amorphous SiO2 surface carrying 4.1 × 10¹⁴ OH/cm², band of the bend of OH bonded to Si (mixed with the antisymmetric Si-O stretch of OH bonded to Si; the 3rd highest in wavenumber of 3 such; one mode per cell) at the reacting site after the step (O)2Hf(NEtMe)2* + H2O → (O)2Hf(NEtMe)(OH)* + HNEtMe (earlier: Hf(NEtMe)4 binds at O-H and loses NEtMe as HNEtMe, then the grafted group loses NEtMe as HNEtMe to another O-H), 1.5 nm² surface cell | PBEsol (remark: not checked against measurements; one small patch, and a learned potential made the glass; the product may have lower forms; rough, from few k-points) | infrared intensity (per cell, summed over both in-plane directions) 400 km/mol